Crystal	Symmetry	Method	Result
AuSn3P	P21/m	r2SCAN+rVV10	3p orbital population per P atom (occupied states) 3.6; phosphorus 3p band centre (filled states only, Fermi level at zero) -3.36 eV
ScCr2GeS6	R3	r2SCAN meta-GGA	3p orbital population per S atom (occupied states) 4.7; sulfur 3p band centre (filled states only, Fermi level at zero) -3.78 eV